DFT results

C₂H₅(ad) on an Ir(111) slab preloaded with 1.9 C5H4Et groups per nm², periodic surface cell of 1.61 square nanometres by rev-vdW-DF2 => net Bader charge on the adsorbate -0.15 e, work function change on adsorption 0.05 eV, highest harmonic wavenumber of the adsorbate 2962 cm-1
Pd₂Si (P6̄2m), Au replacing Pd, most stable of the symmetry-inequivalent sites by DFT-r2SCAN (remark: not checked against measurements) => solution energy (against bulk Au and bulk Pd) 0.96 eV